Computed values

compound; system; functional; remark; result
Ru(0001) whose terrace holds 1.0 Cl atoms per nm²; etch step *RuO + *Cl → RuOCl(g) (the Ru is an adatom, and takes Cl from the terrace), 1.01 nm^2 surface supercell; r2SCAN+rVV10; "not checked against measurements; a structure isn't fully relaxed"; reaction energy to the most stable adsorbed product state found -0.08 eV
methylated a-SiO₂ (SiOCH model) with 2.8 Si-CH₃ and 1.4 OH per nm²; reaction O-H* + Ti(NMe2)4 → O-Ti(NMe2)3* + HNMe2 (Ti(NMe2)4 = tetrakis(dimethylamido)titanium), simulation cell cross-section 1.45 nm²; r2SCAN+rVV10; "not checked against measurements; one patch of a glass that a learned potential made; the slab may have a lower form"; "reaction energy from the separated reactants to the adsorbed products -1.83 eV; overall reaction energy, separated reactants to separated products -1.40 eV; product desorption energy 0.43 eV"
the reaction CHC(C)CH* → CHCC* + CH* on Mo(111); -; RPBE//rev-vdW-DF2; not checked against measurements; reaction energy for separately adsorbed reactants and products -0.17 eV
OH/H-terminated Si(100)-(2×1), one of each per dimer, with all OH groups on the same side of the dimer row; "reaction O-H* + O-HfCl3* → (O)2HfCl2* + HCl (later ligand exchange; following O-H* + HfCl4 → O-HfCl3* + HCl; the grafted Hf is bonded to one O and one OH of the surface), periodic surface cell, 1.18 nm²"; ωB97M-V//r2SCAN+rVV10; not checked against measurements; "ΔE_rxn (separated products) 0.84 eV; ΔE_rxn (adsorbed products, before desorption) 0.39 eV; E_des of the gaseous product 0.45 eV"